Calculated properties

At the DFT-PBEsol level, CaAg₂GeS₄ (I222) shows a shear modulus (VRH average) of 12.23 GPa, an E_VRH of 33.87 GPa, a Poisson's ratio (Voigt–Reuss–Hill average) of 0.384, a longitudinal sound speed in the polycrystalline material of 3.792 km s⁻¹, a polycrystalline shear wave velocity of 1.645 km s⁻¹ and a Debye temperature from elastic constants of 200.6 K. According to r2SCAN+rVV10, In₂Ge₂ScGaTe₆ (C2) (remark: doubtful: the cell and its end members may not have kept one structure) has an excess enthalpy over a mechanical mixture of Imm2 InGeGaTe₃ and Imm2 InGeScTe₃ of -7.631 meV/atom. According to HSE06+D3(BJ), TeSe₃O₈ (Pm) has a directional harmonic mean hole mass ⟨1/mh*⟩⁻¹ of 1.429 m_0 and a highest Γ-point phonon frequency of the simulation cell of 957.8 1/cm. At the MS1 level, Al5InAs6 (P-31m) shows a calculated VBM–CBM gap of 0.00 eV. According to DFT (r2SCAN), K₂SCl₆ (C2/m) has a formation energy of -1.17 eV/atom. According to PET-OMat-S (machine-learned potential), Pd3In2 (I4/mmm) has a volume of 17.5 A^3/atom. At the r2SCAN-L level, In₂Al₃P₄As (R3m) shows a calculated minimum direct band gap of 1.261 eV. According to DFT-PBEsol, GaAlB₂Sb₄ (Cm) (remark: without LO-TO splitting) has an ω_max(Γ) of 555 1/cm. At the DFT (r2SCAN) level, HfO2 (Pa-3) shows a highest Γ-point phonon frequency of the simulation cell of 698.4 1/cm. At the BLYP level, FeIr₂Rh₂ (Cm) (remark: not the ground state) shows a volume of 14.6 A^3/atom. At the HSE03 level, Ca₆MgCd₃In₂ (I4mm) (using the Ca₆MgCd₃Al₂ cell parameters) shows a D(E) averaged from about 0.4 eV below to about 0.4 eV above EF of 0.506 states/eV per atom. At the PBEsol+DMFT level, W₂Mo (Fmmm) shows a calculated VBM–CBM gap of 0.00 eV.